Simulation summary

Task: estimate the DFT (r2SCAN) result for SnPd6La2B in R-3m, #166.
Answer: interband ε2 (3 eV) 9.7 and interband ε2 (5 eV) 7.9

Q: What does DFT (r2SCAN) give for AuPdCo in P4/nmm, #129?
A: The mean Bader basin volume (Co) is 10.8 Å³, the mean Bader basin volume (Pd) is 15.6 Å³ and the mean Bader basin volume (Au) is 17.6 Å³.

Q: What does DFT (r2SCAN) give for Sc4BCl6 in Pbam, #55?
A: The states at the Fermi level is 0.37 per eV per atom.

Q: What does r2SCAN+rVV10 give for C26H19N3O6 in C2?
A: The energy above hull is 211 meV/atom, the cohesive energy is 5.33 eV/atom and the density is 1.46 g/cm³.

Q: What does DFT (r2SCAN) give for RbBeCmF6 in P2_1/m, #11?
A: The sizes of spin moments (with spin-orbit coupling, Cm) is 6.28 μB.

Q: What does DFT (r2SCAN) give for HfNiCu in Cmcm?
A: The width of hyperbolic range is 0.00 eV and the mean interband ε2 from 800 to 2500 nm is 37.

Task: estimate the r2SCAN shifted to the HSE06 gap result for Hf2ON2 in P1, #1.
Answer: refractive index at 589 nm (at 37° from a) 2.57, refractive index at 589 nm (at 53° from a) 2.58 and refractive index at 589 nm (at 27° from b) 2.61

Q: What does DFT (r2SCAN) give for PtCoW2 in I4/mmm, #139?
A: The mean Bader basin volume (W) is 14.1 Å³, the mean Bader basin volume (Co) is 11.1 Å³ and the mean Bader basin volume (Pt) is 17.9 Å³.

Q: What does DFT (r2SCAN) give for Mn2RhZn in F-43m?
A: The mean Bader basin volume (Mn) is 12.0 Å³, the mean Bader basin volume (Rh) is 18.9 Å³ and the mean Bader basin volume (Zn) is 12.6 Å³.

Q: What does r2SCAN shifted to the HSE06 gap give for K2Cu2TiS4 in P42/mcm?
A: The onset of direct absorption at 1 per μm is 2.98 eV, the calculated onset above band gap is 0.36 eV, the onset of direct absorption at 10 per μm is 3.19 eV, the direct absorption at 589 nm is 0.00 per μm and the efficiency of an ideal solar cell 0.5 μm thick by direct absorption is 4.4 %.

Q: What does DFT (r2SCAN) give for Ag3Mg6Sr2 in P-62m, #189?
A: The reflectance (450 nm) is 74 %, the reflectance (550 nm) is 81 %, the reflectance (633 nm) is 83 % and the reflectance (650 nm) is 83 %.

Task: estimate the r2SCAN+rVV10 result for Sn3NaP3 in Pmc2_1, #26.
Answer: field gradient Vzz (Na) -0.33 ×10²¹ V/m², field gradient's asymmetry (Na) 0.32, quadrupole coupling size (Na) 0.835 MHz and highest NQR line (Na) 0.425 MHz

Q: What does DFT (r2SCAN) give for Au8CuMg2 in Immm, #71?
A: The calculated band gap is 0.00 eV.

Task: estimate the DFT (r2SCAN) result for Rh4MoTi5 in P4/mmm, #123.
Answer: elastic constant (C11) 233 GPa, elastic constant (C12) 227 GPa, elastic constant (C13) 136 GPa, elastic constant (C33) 328 GPa, elastic constant (C44) 49.5 GPa and elastic constant (C66) 56.5 GPa

Task: estimate the r2SCAN+SOC result for Sr4Sb2O9 in P2_1/c, #14.
Answer: r2SCAN gap with the coupling 2.77 eV

Task: estimate the DFT (r2SCAN) result for Ga2Ru3Zr2 in C2/m, #12.
Answer: mean interband ε2 from 800 to 2500 nm 21

Q: What does hybrid DFT (HSE06) give for titanium azide trichloride in P-1, #2?
A: The calculated band gap is 3.55 eV.

Q: What does DFT (r2SCAN) give for PaCeAsN2 in I4mm, #107?
A: The distance to the next valence band is 0.00 eV.

Q: What does DFT (r2SCAN) give for Fe3NbB2 in Cmmm, #65?
A: The mean Bader charge (Nb) is 1.24 e, the mean Bader charge (Fe) is 0.03 e and the mean Bader charge (B) is -0.66 e.

Q: What does r2SCAN+rVV10 give for C14H8AgN3O3 in P-1, #2?
A: The electrons per atom (filled shells, Ag 4d) is 9.8, the band centre from the valence band top (filled shells, Ag 4d) is -1.77 eV, the electrons per atom (filled shells, C 2p) is 2.7, the band centre from the valence band top (filled shells, C 2p) is -5.27 eV, the electrons per atom (filled shells, O 2p) is 4.5 and the band centre from the valence band top (filled shells, O 2p) is -3.58 eV.

Task: estimate the DFT (r2SCAN) result for NaLi2CoH6 in P-3m1.
Answer: energy above hull 34 meV/atom, cohesive energy 2.63 eV/atom and density 1.63 g/cm³

Task: estimate the DFT (r2SCAN) result for Zn5PtMg6 in P2/m, #10.
Answer: nearest neighbours (Mg–Zn) 2.73 Å and nearest neighbours (Mg–Pt) 2.74 Å

Q: What does r2SCAN+rVV10 give for Ni5SbSe2 in I4/mmm?
A: The energy of formation is -0.26 eV per atom.

Task: estimate the r2SCAN+rVV10 result for PtCs5O2Se in P4/mmm, #123.
Answer: field gradient Vzz (O) -8.40 ×10²¹ V/m², field gradient's asymmetry (O) 0.09, quadrupole coupling size (O) 5.20 MHz, highest NQR line (O) 1.56 MHz, field gradient Vzz (Se) -0.72 ×10²¹ V/m² and field gradient's asymmetry (Se) 0.24